RhLaSi3(100) surface (No. 107) (10.6 Å film) was studied in r2SCAN, where its E_surf equals 1.20 J/m2.
Within PBEsol, HfZrN2 (P4/mmm) (remark: without LO-TO splitting) is found to have a highest-frequency Γ mode without LO–TO splitting of 526 cm^-1.
Within LDA, calcium molybdate(001) surface (No. 88) (8.3 Å film) is found to have an E_surf of 0.65 J/m2.
Within GFN1-xTB (tight binding), Ge3C (No. 115) is found to have a V/N of 18.3 A^3/atom.